orthorhombic Eu2Rh4AsP3 (Amm2) by optB86b-vdW+U -> spin polarization near EF -0.11 %, maximum atom-resolved spin moment 6.673 μ_B
RhRu (Pm-3m) by MS-PBEl (remark: doubtful) -> cell volume per atom 14.1 Å³ per atom
RuPdZnGa (F-43m) by MACE-MPA-0 (machine-learned potential) -> Hill-averaged shear modulus GH 65.88 GPa, E_VRH 174.4 GPa, elastic constant C11 225.8 GPa, elastic constant C12 134.1 GPa, elastic constant C44 83.99 GPa, Hill-averaged Poisson ratio 0.324
rhombohedral RhAlF6 (R-3) by SCAN+rVV10 (remark: doubtful) -> harmonic average of the effective mass of holes over crystal directions 5.798 mₑ
tetragonal OsGaAl (I4mm) by HSE03 -> computed minimum direct energy gap 1.821 eV
Re2S3Te (Pm) by r2SCAN+D3(BJ) (remark: without LO-TO splitting) -> maximum zone-center phonon frequency (no LO-TO splitting) 400 cm⁻¹
Y2SiSe (I41/amd) by SCAN+rVV10 (remark: doubtful: it includes the strain energy of another functional's geometry) -> E_form -1.52 eV atom⁻¹
tetragonal ZrIr2In (P4/mmm) by HSE06 -> elastic constant C33 360.7 GPa, elastic constant C44 86.18 GPa, Hill-averaged Poisson ratio 0.311, longitudinal sound velocity vl (polycrystalline) 4.842 km s⁻¹, polycrystalline transverse sound velocity 2.536 km s⁻¹, Debye temperature from elastic constants 328.7 K
rhombohedral RbZn2BO3Cl2 (R32), at 3 GPa by r2SCAN -> wavenumber of the lowest-lying optical phonon at the Brillouin zone centre (negative if imaginary) 23.82 cm⁻¹, mean high-frequency relative permittivity 2.513, zero-frequency electronic refractive index (directional average) 1.585, birefringence Δn (ne − no) -0.019
tetragonal Sr2NbSnO6 (I4/m) by r2SCAN (remark: without LO-TO splitting) -> maximum zone-center phonon frequency (no LO-TO splitting) 562 cm⁻¹
KZrPO5 (C2/c) by HSE06+BSE -> electron–hole binding energy of the lowest direct excitonic state 1.558 eV, lowest dipole-allowed exciton energy 4.532 eV, BSE refractive index at 589 nm 1.881
rhombohedral AgNaSn2Cl6 (R3) by HSE06 -> computed minimum direct energy gap 4.458 eV
AgAlSiTe4 (I-4) by PBEsol -> elastic constant C13 27.22 GPa, elastic constant C33 50.93 GPa, elastic constant C44 26.45 GPa, Hill-averaged Poisson ratio 0.261, longitudinal sound velocity vl (polycrystalline) 3.319 km s⁻¹, polycrystalline transverse sound velocity 1.888 km s⁻¹
orthorhombic ScNiCu (Cmcm) by PBEsol -> longitudinal sound velocity vl (polycrystalline) 5.364 km s⁻¹, polycrystalline transverse sound velocity 2.587 km s⁻¹, Debye temperature from elastic constants 357.2 K
tetragonal Nb2Ni4Al3Ge3 (I4/mmm), at 20 GPa by r2SCAN -> volume strain εV -9.224 %
MnCu2Al Heusler alloy (Fm-3m) by TPSS -> net spin moment 0.88 Bohr magnetons per atom; vs measured: saturation moment per atom = 1 μB (L2_1 (Heusler), approximate, per Mn atom, fully ordered, extrapolated to 0 K)
tetragonal In4N2PAs (I-4) by r2SCAN+D3(BJ)-ATM+SOC -> computed E_gap 0.00 eV
tetragonal lanthanum orthovanadate, at 1.5 GPa by HSE06 -> computed minimum direct energy gap 4.691 eV
orthorhombic Al5Ga (Cmmm) by r2SCAN -> electronic density of states near the Fermi level (within about 0.2 eV) 0.381 states/eV per atom, ħω_p (directional average) 11.50 eV, direction-averaged resistivity scaling figure of merit (ρ0λ) 5.688 10⁻¹⁶ Ω m²
monoclinic CsRb3Tl2Ag2Te4 (Pm) by LDA -> cell volume per atom 35.4 Å³ per atom
monoclinic RbNa2Ce3S6 (C2/m) by PET-OMat-S (machine-learned potential) -> bulk modulus K 36 GPa
hexagonal Nb2MoAlC2 (P63mc) by WC -> computed E_gap 0.00 eV
hexagonal Si2CGe (P63mc) by PBEsol -> E_form 0.34 eV atom⁻¹
Ta2CoIr3 (R-3m) by MS-PBEl -> electronic density of states near the Fermi level (within about 0.2 eV) 1.219 states/eV per atom